Compound, Symmetry, Functional, CBM effective mass [m0]
Ba₂La₂O₂Se₃, C2/m, DFT-r2SCAN, 0.67